Calculated properties

H_Si defect 3.3 Å beneath the Ni/Si-terminated (010) surface of NiSi, axes b < a < c, H sits at the side of the vacancy, whose formation is included; rev-vdW-DF2; z(H) − z(top atoms of clean surface) -3.39 Å; deviation of the hydrogen atom from the regular lattice position 0.95 Å; H–Ni nearest-neighbour distance 1.65 Å; Bader charge on H -0.20 e; maximum host-atom displacement Δr_max 0.19 Å
H_Si in δ-Ni2Si(100) (Ni termination, depth 3.1 Å), axes b < a < c, H sits at the side of the vacancy, whose formation is included; rev-vdW-DF2; z(H) − z(top atoms of clean surface) -3.61 Å; deviation of the hydrogen atom from the regular lattice position 1.12 Å; H–Ni nearest-neighbour distance 1.73 Å; Bader charge on H -0.15 e; maximum host-atom displacement Δr_max 0.24 Å
H in place of one Ru atom 2.2 Å below the Ru/Si-terminated CsCl-type RuSi(110) surface, H sits at the side of the vacancy, whose formation is included; rev-vdW-DF2; z(H) − z(top atoms of clean surface) -2.05 Å; deviation of the hydrogen atom from the regular lattice position 1.23 Å; H–Ru nearest-neighbour distance 1.64 Å; Bader charge on H -0.24 e; maximum host-atom displacement Δr_max 0.15 Å
Sc-terminated ScSi(010) with one Sc atom in the surface plane replaced by H, axes c < a < b, H sits at the side of the vacancy, whose formation is included; rev-vdW-DF2; z(H) − z(top atoms of clean surface) -0.47 Å; deviation of the hydrogen atom from the regular lattice position 1.85 Å; H–Si nearest-neighbour distance 1.73 Å; H–Sc nearest-neighbour distance 2.01 Å; Bader charge on H -0.57 e; maximum host-atom displacement Δr_max 0.08 Å